RbGa₃Te₄ (P2/m) by r²SCAN+rVV10 → mean surface energy of the equilibrium shape 0.26 J/m², share of the equilibrium shape on its main form of face 38 %, flatness of the equilibrium shape 1.25, sphericity of the equilibrium shape 0.85, formation energy of a 5 nm particle -0.521 eV per atom
CsSc₄Ir₁₂Zn₂Sn₂ (I4/mmm) by DFT (r2SCAN) → mean surface energy of the equilibrium shape 0.65 J/m², share of the equilibrium shape on its main form of face 73 %, flatness of the equilibrium shape 5.5, elongation of the equilibrium shape 1, sphericity of the equilibrium shape 0.59, formation energy of a 5 nm particle -0.370 eV per atom
L12 Pt3Sn (Pm-3m) by DFT-PBEsol → mean surface energy of the equilibrium shape 1.59 J/m², share of the equilibrium shape on its main form of face 58 %, flatness of the equilibrium shape 1, elongation of the equilibrium shape 1, sphericity of the equilibrium shape 0.93, formation energy of a 5 nm particle -0.191 eV per atom
KTi4Ta14Re16Bi4 (P4/mmm) by DFT (r2SCAN) → mean surface energy of the equilibrium shape 0.70 J/m², share of the equilibrium shape on its main form of face 81 %, flatness of the equilibrium shape 8.11, elongation of the equilibrium shape 1, sphericity of the equilibrium shape 0.49
ZnAu2SnTe4 (I-42m), face: (0 0 1) by r²SCAN+rVV10 → mean surface energy of the equilibrium shape 0.29 J/m², share of the equilibrium shape on its main form of face 38 %, flatness of the equilibrium shape 1.55, elongation of the equilibrium shape 1, sphericity of the equilibrium shape 0.90, formation energy of a 5 nm particle -0.077 eV per atom
Ti₆Sn₂N (Fm-3m), face: (1 0 0) by DFT (r2SCAN) → mean surface energy of the equilibrium shape 1.57 J/m², share of the equilibrium shape on its main form of face 63 %, flatness of the equilibrium shape 1, elongation of the equilibrium shape 1, sphericity of the equilibrium shape 0.93, formation energy of a 5 nm particle -0.509 eV per atom
ZnGa₂GeAs₄ (P-42c) by r²SCAN+rVV10 → mean surface energy of the equilibrium shape 0.89 J/m², share of the equilibrium shape on its main form of face 51 %, flatness of the equilibrium shape 1, elongation of the equilibrium shape 1.06, sphericity of the equilibrium shape 0.95, formation energy of a 5 nm particle -0.161 eV per atom
Ge (Cmcm) by r²SCAN+rVV10 → mean surface energy of the equilibrium shape 1.01 J/m², share of the equilibrium shape on its main form of face 21 %, flatness of the equilibrium shape 1.16, elongation of the equilibrium shape 1.15, sphericity of the equilibrium shape 0.95, formation energy of a 5 nm particle 0.308 eV per atom [lab value: Ge (Fd-3m): surface energy 1.06 J/m² ({111} implied)]